Computed values

Task: estimate the HISS result for a neutral zinc-on-scandium antisite in Sc₃Co₂Zn₃ (P6̄2m) (simulation box of 24 atoms).
Answer: density of states within about 0.4 eV of the Fermi energy 0.484 states/eV per atom

Q: What does hybrid DFT (HSE06) give for a neutral Pt-on-Nb antisite (site 2 of 6) in Nb14PtSn (Cmmm) (32-atom cell, from the pure elements) (remark: doubtful: it includes the strain energy of another functional's geometry)?
A: The defect formation energy is -1.60 eV.

Q: What does DFT (r2SCAN) give for the (010) surface plane of Sc₆Ir₅Pt (Cmmm) (13.3 Å thin film)?
A: The work function Φ is 4.02 eV.

Q: What does DFT (PBEsol) give for a neutral vacancy on the carbon sublattice in HfRu₃C (Pm3̄m) (simulation box of 40 atoms)?
A: The density of states within about 0.4 eV of the Fermi energy is 0.457 states/eV per atom.

Q: What does hybrid DFT (HSE06) give for a (001) slab of Mn₄Al₃ (~10 Å thick ({100} of the parent cubic lattice))?
A: The work function Φ is 3.23 eV.

Task: estimate the DFT (PBEsol) result for substitutional selenium on the iodine site (3-fold site) in orthorhombic EuI₂ (Pbca) (site fraction 1/16).
Answer: theoretical maximum gap around the Fermi energy 1.353 eV and theoretical energy gap between occupied and unoccupied states 0.000 eV

Q: What does SCAN give for Ce₂U₂B₃C₅ (Pmm2)?
A: The density of states within about 0.4 eV of the Fermi energy is 0.798 states/eV per atom.

Task: estimate the rVV10 result for NbVO₅ (Pmn2₁) (remark: doubtful: the cell and its end members may not have kept one structure).
Answer: excess enthalpy over a mechanical mixture of Pmmn V₂O₅ and Pmmn Nb₂O₅ 20.39 meV atom⁻¹

Q: What does hybrid DFT (HSE06) give for substitutional antimony on the silicon site (4-fold site) in IrNiSi₄ (R3̄m) (site fraction 1/16) (remark: doubtful: it includes the strain energy of another functional's geometry)?
A: The substitutional energy is 1.69 eV.

Task: estimate the hybrid DFT (HSE06) result for the (110) surface plane of baddeleyite-type TaNO (7.0 Å thin film).
Answer: mean nearest-neighbor separation 1.964 Å, extent of the slab's atomic coordinates along the surface normal 5.684 Å and closest atom–atom distance 1.867 Å

Task: estimate the HISS result for the (001) surface plane of La₃In₂Ga₂ (C2/m) (7.8 Å thin film).
Answer: work function Φ 3.29 eV

Q: What does PBEsol+DMFT give for substitutional zinc on the manganese site in Ta₂CrMn₃ (R3̄m) (dopant: Zn, 16.7%)?
A: The largest long-lived d-shell local moment in the paramagnetic state is 1.019 μ_B and the maximum short-time (τ = 0) d-shell moment is 2.242 μ_B.